Q: What does r²SCAN+rVV10 give for a self-supporting (100)-cut sheet of tetragonal anatase (I41/amd) TiO2 made up of 9 layers of cations (unpassivated) (remark: not checked against measurements; these methods wrongly put other TiO2 phases below rutile)?
A: The energy relative to bulk rutile (P42/mnm) is 242.4 meV per cation and the total energy of the uncleaved crystal relative to that of bulk rutile (space group P42/mnm) is -4.3 meV per cation.